Computed values

Compound & Symmetry & System & Functional & Remark & Result \\
\hline
CsNa$_2$As & Fm$\bar{3}$m, #225 & - & PBEsol+D3 & without LO-TO splitting & highest zone-center phonon frequency 159 cm-1 \\
BaIrPtO6 & P312 & - & MACE-MPA-0 (machine-learned potential) & - & lowest optical phonon at the zone centre (negative if imaginary) 83.71 cm⁻¹ \\
MnGa2SbO8 & Cmmm & at 20 GPa & r²SCAN & - & density of states within about 0.4 eV of the Fermi level 0.195 states/eV per atom; spin polarisation near the Fermi level 78.61 %; largest spin moment on one atom 2.233 μB \\
NiMoH$_6$ & R$\bar{3}$m, #166 & - & vdW-DF2 & - & formation energy 0.38 eV/atom \\